Computed values

formula; space group; system; method; result
Ba2Mo3O10; C2/m; -; HSE06, on the structure from r2SCAN+U; high-frequency relative permittivity 5.68
ZnBeTe2; P-4m2; -; DFT-r2SCAN; "ρ_calc 5.34 g/cm^3; decomposition energy (negative if stable) 19 meV atom⁻¹"
chalcopyrite CuBSe2; -; -; Boltzmann equation in r2SCAN; "relative coherence contribution to the lattice thermal conductivity at room temperature (BTE, r2SCAN) 2.64 %; κL,max/κL,min at room temperature (r2SCAN, BTE) 1.15; κ_lat along the lowest-conductivity axis (T = 300 K, r²SCAN) 6.90 W m⁻¹ K⁻¹; average relative linewidth ⟨Γ/ω⟩ at room temperature from the r2SCAN phonon Boltzmann equation 1.38 %; average lattice thermal conductivity at room temperature from the Boltzmann transport equation with r2SCAN 7.26 W m⁻¹ K⁻¹"
GaBeCuSe3(010); Cm; -; DFT-r2SCAN; ionization energy 5.35 eV
Sr3ScB3O9; R-3; -; DD-RSH-CAM with spin-orbit coupling; theoretical VBM–CBM gap 8.86 eV
ordered ZnTe0.125S0.875; F-43m; -; DFT-HSE06; net magnetic moment μ 0.00 μB per atom
MgBa2O3(010); C2/c; -; DFT-r2SCAN; E_surf 0.61 J m⁻²
InGeSe; R-3m; -; r2SCAN+rVV10; "r2SCAN phonon thermal conductivity in the a direction at room temperature from Boltzmann transport theory 16.22 W m⁻¹ K⁻¹; r2SCAN lattice thermal conductivity κL in the b direction at room temperature from the phonon Boltzmann equation 16.22 W m⁻¹ K⁻¹; c-axis lattice thermal conductivity at room temperature from the Boltzmann transport equation with r2SCAN 1.93 W m⁻¹ K⁻¹; phonon mean free path at which the normalized cumulative κL reaches 0.5 (BTE with r2SCAN, T = 300 K) 94.2 nm; directionally averaged lattice thermal conductivity κl at room temperature for a monoisotopic composition (Peierls–Boltzmann equation, r2SCAN) 11.97 W m⁻¹ K⁻¹; four-phonon contribution to the total scattering rate of heat-carrying phonons at room temperature (BTE, r2SCAN) 13.0 %"
SrLi2SiO4; P3121; temperature: 900, bands: hse06, doping: 19; Boltzmann transport at a constant relaxation time (r2SCAN's bands fitted to HSE06's, with spin-orbit coupling); "Seebeck coefficient at 900 K and an electron concentration of 10¹⁹ cm⁻³ in the constant relaxation time approximation -382 μV/K; electron inertial (conductivity) effective mass at 900 K for n = 10¹⁹ cm⁻³ 0.70 m_e; Nv*K* (n-type, 10¹⁹ cm⁻³, 900 K) 0.9; maximum n-type power factor at 900 K (τ = 10 fs) 15.7 μW/(cm K²); maximum n-type power factor along the best axis at 900 K (τ = 10 fs) 16.5 μW/(cm K²); best-to-worst-axis S²σ ratio at 900 K, at the electron concentration that maximises the best-axis S²σ 1.2"
WGeAs; C2/m; -; DFT-r2SCAN; K0 160 GPa
zinc-blende InP; F-43m; -; a model fitted to full electron-phonon transport (PBEsol, on bands fitted to HSE06's, with spin-orbit coupling); p-type PF_max (averaged over directions, model fitted to full electron-phonon matrix elements) 24 μW/(cm K²)
BeSr2Si2O7; P-421m; -; DFT-r2SCAN; "ρ_calc 3.90 g/cm^3; decomposition energy (negative if stable) 2 meV atom⁻¹; E_coh per atom 6.27 eV/atom"